Simulation summary

r2SCAN gives nickel interstitial in amorphous Zn2SiO4 (averaged over cells with only the lowest-energy site of each counted) (remark: not checked against measurements; a learned potential made the glass) a (+/2+) double donor level above the valence band of 2.09 eV.
r2SCAN on HSE06 geometries gives Zr-site Mg neighboring O-site Cl (Mg_Zr–Cl_O) in monoclinic ZrO2 (charge -2, spin 1/2, on the O site with 3 Zr at a mean 2.09 Å, about C1 symmetry, nucleus: Cl with 1 Mg at 2.35 Å and 2 Zr at 2.48 to 2.53 Å, part of the defect, 2.48 Å from the atom with the most spin) a ³⁵Cl NQCC of 9.00 MHz and a N↑ − N↓ in the atom's Voronoi cell of 0.010 electrons.
r2SCAN molecular dynamics gives one impact of a neutral 25 eV Cl atom on structurally rearranged amorphous Si3N4 surface bearing NH2 and NH groups (normal incidence, impact parameters 1.12 Å to N (4.2 Å deep) and 0.41 Å to Si (5.2 Å deep), slab at 0 K, depth measured from the topmost host atom, positive inward) (remark: one trajectory, not a mean; a learned potential made the glass) a projectile kinetic energy Ek at time 524.3 fs of 0.15 eV.
r2SCAN predicts that La-site Zr neighboring La-site Hf (Zr_La–Hf_La) in A-La2O3 (charge state +2, at the O site coordinated by 4 La at 2.37–2.45 Å) has an average net Bader charge of 2 oxygen atoms at a distance of 3.9 Å from the defect centre of -1.41 e, a Bader atomic charge at a single O site (distance to defect centre: 4.0 Å) of -1.41 e, a Bader atomic charge at a single La site (distance to defect centre: 4.0 Å) of 2.10 e, a Bader atomic charge at a single O site (distance to defect centre: 4.3 Å) of -1.41 e and an average net Bader charge of 2 lanthanum atoms at a distance of 5.4 Å from the defect centre of 2.09 e.
harmonic transition-state theory on r2SCAN+rVV10//rev-vdW-DF2 predicts that CHNH* ⟶ CH* + NH* on Al/Ni-terminated NiAl(110) with an Al(CH3) areal density of 5.3 per nm² (0.94 nm² surface supercell) (remark: the same calculation in rev-vdW-DF2 missed its lab check on clean surfaces' barriers; an adsorbed state may be short-lived) has a log10 of the reverse rate coefficient in s⁻¹ per surface site at 300 °C, for unit coverages of the reacting species of 0.7.
optB88-vdW//rev-vdW-DF2 predicts that adsorbed O2 on Al/Ru-terminated RuAl(110) (remark: the same calculation in rev-vdW-DF2 missed its lab check; some starts fell apart, so it may be short-lived) has an adsorption energy E_ads (negative = bound) of -2.29 eV and a formation energy (reference species: H2O(g), H2(g)) of 2.48 eV.
PW6B95-D3(BJ)//ωB97X-D3(BJ) gives the gas-phase protolysis Si(CH3)(N(CH3)2)(NH2)2 + NH3 → Si(N(CH3)2)(NH2)3 + CH4 (remark: the same calculation in ωB97M-V missed its lab check on activation energies) an enthalpic barrier at 298 K from infinitely separated reactants along the singlet reaction path of 179.7 kJ/mol.
transition-state theory on ωB97M(2)//PBE0-D3(BJ) gives the gas-phase reaction Fe(iPr-amd)2 + NH3 → Fe(NH2)(iPr-amd) + HiPr-amd (iPr-amd: N,N'-diisopropylacetamidinato) (remark: not checked against measurements; the saddle lies below the separated products; the reactants first form a complex; the barrier from the reactants' complex may be much higher) a log10(k_obs/s⁻¹) under pseudo-first-order conditions, 100 Pa co-reactant, 200 °C of 0.6, a log10(k_obs/s⁻¹) under pseudo-first-order conditions, 100 Pa co-reactant, 300 °C of 2.4 and a log10(k_obs/s⁻¹) under pseudo-first-order conditions, 100 Pa co-reactant, 400 °C of 2.5.
rev-vdW-DF2 predicts that COOH on Ir(211) precovered with C5HF6O2 (hfac) at 1.6 per nm² (1.82 nm² cell, hfac: hexafluoroacetylacetonate) has a d_min(O–Ir), adsorbate O to surface Ir of 2.11 angstrom, a d_min(C–Ir), adsorbate C to surface Ir of 1.99 angstrom, a maximum O-C bond length within the adsorbate of 1.33 angstrom and an O–H bond length in the adsorbate of 0.98 angstrom.
ωB97M-V/C-PCM//B3LYP-D4 gives the cleavage of the Si–O bond by HF in water for the Si(OH)3-OSi(OH)3 cluster model of SiO2 (explicit solvation by 2 further H2O, 1 mol dm⁻³ etchant, by an associative mechanism) (remark: this method missed its lab check; the change with temperature is unreliable) a log10 of the reaction rate per bond in 1/s from the Eyring equation at 80 °C with 1 M etchant of 1.5.
r2SCAN+rVV10 predicts that a loss peak (mostly the N-H stretch of NH bonded to three Al) in the infrared difference spectrum (after less before, reacting groups only, field normal to the surface, 20 cm-1 line width) of the step N-H* + N-Hf(NH2)3* → (N)2Hf(NH2)2* + NH3 (earlier: HfCl4 binds at N-H and loses Cl as HCl, then NH3 replaces the grafted group's Cl with NH2, releasing HCl (three times)) on AlN(10-10) slab with a single H adsorbed on every top-layer N and a single NH2 on every top-layer Al (0.9 nm² supercell) (remark: the product may have lower forms) has a harmonic normal-mode frequency of 3410 1/cm.
HSE06 gives Ti-site Cr (Cr_Ti) in anatase TiO2 (charge +2, spin 1, about Cs symmetry, nucleus: O with 1 Cr at 2.01 Å and 2 Ti at 2.13 to 2.24 Å, 2.01 Å from the atom with the most spin) (remark: a lower, rearranged state exists; the ground state is unsure) a p contribution to the site's PAW-sphere spin magnetisation of 0.702 electrons.